First-principles data

amorphous InGaZnO4 cooled from the melt at 3 K/ps, O atom (of a hydroxyl; neighbours Ga at 2.04 Å (which has 5 O), Zn at 2.16 Å (5 O), In at 2.18 Å (6 O); H at 1.001 Å; 1.0 Å from the defect) at interstitial H (charge +1; as a hydroxyl; nearest metals Zn at 2.3 Å, Ga at 2.4 Å, Zn at 2.4 Å, In at 2.6 Å and Zn at 2.7 Å) | DFT-r2SCAN (remark: not checked against measurements; a learned potential made the glass; without the cell's charged background, about 0.2 eV higher per unit of positive charge; with the core hole its sign may differ) | initial-state O 1s core-level shift (CLS) from the mean O binding energy in the defect-free film 0.40 eV | ΔEB(O 1s, initial state) with respect to the same site in the defect-free cell 0.96 eV
aqueous cleavage of the Si-Si bond of Si(SiH3)(NH2)(OH)-SiH3 (a cluster model of silicon with nitrogen) by OH⁻, 3 further explicit waters, etchant at 1 mol/L, associative path | PBE0-D3(BJ)/SMD//B3LYP-D4 (remark: this method missed its lab check; the change with temperature is unreliable) | decadic logarithm of the Eyring–Polanyi rate per bond in s⁻¹ at 80 °C with etchant at 1 mol dm⁻³ 4.8
intermediate in the aqueous cleavage of the Si-Si bond of Si(OH)3-SiH2BH3⁻ (a cluster model of boron-doped silicon) by HF, 3 further explicit waters, etchant at 1 mol/L, associative path; at this point: adduct | ωB97M-V/SMD//B3LYP-D4 | Si-Si Wiberg bond order (bond to the leaving group) 0.89 | IAO charge on the central Si atom 1.52 e | IAO charge q(Si) of the leaving atom 0.23 e | Wiberg bond order of the new Si–F bond 0.42
O* on clean β-Mo2N(001), coverage 0.69 per nm² | rev-vdW-DF2 (remark: the same calculation in r2SCAN+rVV10 missed its lab check; the surface is metastable, as it has a lower form) | adsorption energy, negative when adsorption is favourable -6.31 eV | adsorption energy using one-half the total energy of free O2 as the zero -3.23 eV